crystal & system & method & remark & initial-state gallium 1s core-electron binding energy minus its mean value in the film without defects [eV] & Ga 1s BE shift (initial state only, same atom, defective minus pristine) [eV] \\
\hline
amorphous InGaZnO4 & Ga atom (bonded to 5 O; 3.82 Å from the defect) at an O vacancy (charge +2; the missing O was bonded to 2 In and 1 Zn; nearest metals Zn at 2.1 Å, In at 2.2 Å, In at 2.4 Å, Ga at 3.1 Å and Ga at 3.4 Å) & r²SCAN & not checked against measurements; a learned potential made the glass; without the cell's charged background, about 0.2 eV higher per unit of positive charge; with the core hole its sign may differ & 0.19 & 0.09 \\